Computed values

Task: estimate the DFT (r2SCAN) result for silver manganese oxide (AgMnO2) [P-1, no. 2].
Answer: bulk modulus B 124 GPa

Task: estimate the SevenNet-0+D3(BJ) (machine-learned potential) result for Bi8Te3 [R-3m].
Answer: bulk modulus B 43 GPa

Task: estimate the PET-OMAD-S (machine-learned potential) result for CdZn5S5Se [P3m1, no. 156].
Answer: bulk modulus B 70 GPa

Task: estimate the PET-MAD-S 1.6 (machine-learned potential) result for Li2SrAsP [I4mm, no. 107].
Answer: bulk modulus B 46 GPa

Q: What does DFT (r2SCAN) give for Sc2LiGa2 [P4/mbm]?
A: The bulk modulus B is 64 GPa.

Q: What does DFT (PBEsol) give for Zr4C2PSe [P-6m2, no. 187] (on the lattice of Ti4C2PSe)?
A: The bulk modulus B is 395 GPa.

Q: What does DFT (r2SCAN) give for the Sc-Pd-In compound Sc4Pd3In [R-3m, no. 166]?
A: The bulk modulus B is 107 GPa.

Task: estimate the PET-OMat-S (machine-learned potential) result for TiNb5B3 [R3].
Answer: bulk modulus B 167 GPa